Simulation summary

LaPdAuSn2(010) slab in P2_1/m, #11, 9.2 Å thick layer; r²SCAN+D3(BJ)-ATM; E_surf: 1.12 J/m^2
BaGaSbF(100) slab in P4/nmm, #129, 9.6 Å thick layer; optB88-vdW (remark: doubtful: it includes the strain energy of another functional's geometry); E_surf: 0.44 J/m^2
AgCuIn2Te4(100) slab in I-42m, #121, 12.6 Å thick layer; PET-OMat-S (machine-learned potential); E_surf: 0.56 J/m^2
GdCd3(10-10) slab in P6_3/mmc, #194, 11.4 Å thick layer; HSE06 (remark: doubtful: it includes the strain energy of another functional's geometry); E_surf: 0.99 J/m^2
L12 TaCo3(311) slab in Pm-3m, #221, 4.3 Å thick layer; r2SCAN (remark: doubtful: it includes the strain energy of another functional's geometry); E_surf: 2.80 J/m^2
Nb2WMo8 in C2/m, (001) surface, 6.8 Å film; PBEsol; E_surf: 3.44 J/m^2
PbSnSe2(11-20) slab in R-3m, #166, 6.4 Å thick layer; HSE06 (remark: doubtful: it includes the strain energy of another functional's geometry); E_surf: 0.48 J/m^2
Nb2Cu(101) slab in I4/mcm, #140, 5.7 Å thick layer; CHGNet 0.3.0 (machine-learned potential); E_surf: 1.75 J/m^2
Pb3S2Se(010) slab in C2/c, #15, 12.7 Å thick layer; PBEsol; E_surf: 0.38 J/m^2
BeTlBr3 in C2/m, (001) surface, 10.8 Å film; PET-MAD-S 1.6 (machine-learned potential); E_surf: 0.05 J/m^2
Pb2CdSeTe2(010) slab in Imm2, #44, 6.2 Å thick layer; r2SCAN; E_surf: 0.13 J/m^2
V5MoMn4 in P4/mmm, (101) surface, 11.3 Å film; OFR2 (remark: doubtful: it includes the strain energy of another functional's geometry); E_surf: 3.51 J/m^2
Ta2Ge(100) slab in Pnma, #62, 13.6 Å thick layer; PET-OMAD-S (machine-learned potential); E_surf: 2.98 J/m^2
CaNiSi2 in P63/mmc, (11-20) surface, 7.7 Å film; r²SCAN+rVV10; E_surf: 1.33 J/m^2
InAsO4(110) slab in I4_1/amd, #141, 9.7 Å thick layer; MACE-MPA-0+D3(BJ) (machine-learned potential); E_surf: 0.75 J/m^2
Sc2Zn2O5(10-10) slab in P-3m1, #164, 8.3 Å thick layer; PBEsol; E_surf: 1.22 J/m^2